Calculated properties

We ran HSE06-D3(BJ)//r2SCAN+rVV10 on the reaction SiH2CH3* → SiH(CH3)* + H* (decomposition of an adsorbed fragment; the group's H moves to a surface Ge atom that is bonded to its site, and its Si atom bonds to a surface Ge atom that is bonded to its site) at neighbouring atoms of two dimers in one row (Ge-SiH2CH3 and Ge-H) on otherwise clean Ge(001)-2×1 (2.56 nm² cell) (remark: not checked against measurements; a state with two lone dangling bonds may have a lower, spin-polarized form; the reference surface relaxed to a lower form) and found that its ΔE_rxn is 0.19 eV.
We ran DFT-r2SCAN on the Ge–vacancy complex (GeGa–VN) in wurtzite GaN [P6₃mc] (spin state with total moment 1 μB for defect charge +1 and 0 μB for defect charge 0) (remark: such values missed their lab check) and found that its free-to-bound emission linewidth at 0 K (hole capture in charge state 0) is 0.37 eV.
We ran PBE0-D3(BJ) on r2SCAN+rVV10 geometries on one HF molecule in a-GeO₂ (at one cell's bottleneck, in a ring of 9 Ge and 9 O atoms, centred 2.43 Å from the nearest atom of the undisturbed glass, closest contact H to O 1.75 Å) (remark: not checked against measurements; a learned potential made the glass) and found that its ETS − E_gas for permeation (TS: highest point of the easiest path through the glass, gas: free-gas reference state) is -0.06 eV and its energy barrier for diffusion along the easiest path through the glass (highest point minus lowest-energy site) is 0.40 eV.
When the reaction 1/2 I2(g) → I(surface) on I-covered Ru(0001) at a coverage of 11.9 I atoms/nm², starting from the clean surface (surface unit cell of 0.76 nm²) is calculated with rev-vdW-DF2//r2SCAN+rVV10 (remark: r2SCAN+rVV10 missed its lab check; a rebuilt layer, which a real surface needn't reach), the average reaction energy from zero to this coverage is -1.11 eV and the coverage-averaged reaction energy, 7.9 nm⁻² → this coverage is 0.01 eV.
We ran RPBE-D3//r2SCAN+rVV10 on pyridine adsorbed on bare α-Al2O3(1-102) (molecularly adsorbed at 0.82 per nm²) and found that its electronic adsorption energy ΔE_ads, exothermic negative is -1.60 eV.
When Si_P at the In core of the 90° Shockley partial dislocation in InP [F4̄3m] (Burgers vector 1/6⟨112⟩, line along ⟨110⟩, glide plane (111), core structure: glide set, with the double-period reconstruction, one defect per 16.7 Å of line) is calculated with DFT-r2SCAN, the dNN(Si) at the dislocation core, q = +1 is 2.56 Å, the net atomic charge of Si at the dislocation core from Löwdin population analysis, charge state +1 is -0.23 e, the separation between the most favourable binding site and the centre of the dislocation core in charge state +1 is 0.2 Å and the Voronoi excess volume, before segregation, of its most favourable core site at charge +1 is 0.9 %.
We ran r2SCAN ΔSCF on r2SCAN+rVV10 geometries on an O atom (in HO2; bonded to H and O) of reacted O2 (turned into HO2 (with H from the slab, on C)) on 4H-SiC(0001̄) slab with one H atom bonded to each top-layer C atom (coverage = 1.02/nm2) (remark: not checked against measurements; other products may be lower) and found that its initial-state O 1s chemical shift referenced to O bonded to 2 H atoms in the free H₂O molecule is 0.62 eV.
We ran RPBE//rev-vdW-DF2 on the reaction CH3O* → CH3* + O* on Si-terminated HfSi(210) (axes b < c < a) (remark: not checked against measurements) and found that its ΔE_rxn (species adsorbed separately) is -0.40 eV.